| Compound | System | Method | Remark | Result |
|---|---|---|---|---|
| hydrogenated amorphous silicon carbide (SiC:H) with 42% H (modelled as Si40C44H60) | reaction Si-H + CH3OH → Si-OCH3 + H2 of one molecule with one Si-H bond, at one 1.48 Å bond picked as typical, with the attacked Si bonded to 1 H, 1 C and 2 Si, and the leaving H to 1 Si | r2SCAN+rVV10 | this method missed its lab check on reaction energies; the glass is a bond-switching model | ΔG_rxn (25 °C, gas-phase byproduct, each gas at 1 bar) 0.37 eV; ΔG_rxn (400 °C, gas-phase byproduct, each gas at 1 bar) 0.63 eV; ΔG_rxn (900 °C, gas-phase byproduct, each gas at 1 bar) 0.93 eV |
| a-SiO2 (1 OH per 6 Si, Si36O75H6 supercell) | reaction Si-O + HBr → Si-Br + H-O of one molecule with one Si-O bond, single reaction site picked for a low TS: breaking bond 1.63 Å, first shell of attacked Si 4 O, first shell of leaving O 2 Si, angle at leaving atom 136° | r2SCAN+rVV10 | this method missed its lab check on reaction energies; the glass is a bond-switching model | Gibbs free energy of reaction at 25 °C with each gas at 1 bar 0.73 eV; Gibbs free energy of reaction at 400 °C with each gas at 1 bar 1.28 eV; Gibbs free energy of reaction at 900 °C with each gas at 1 bar 1.98 eV |